crystal & case & functional & remark & zero-point contribution to the activation barrier measured from the adsorbed reactant [eV] & ΔZPE (separated reactants → TS) [eV] & ZPE correction to E_ads (before reaction) [eV] & zero-point vibrational energy (ZPVE) contribution to the reaction energy from isolated reactants to product [eV] \\
\hline
chlorine-passivated Si(100)-2×1 surface with one chlorine atom on each dimer atom & etch step (*Si)2SiCl2 + HF(g) → (*Si)SiCl2F + *SiH (HF breaking the Si-Si back bond; once the site has reacted with 1 Cl2), 1.18 nm² surface cell & r²SCAN+rVV10 & includes the strain of a crowded layer & -0.05 & -0.01 & 0.04 & 0.05 \\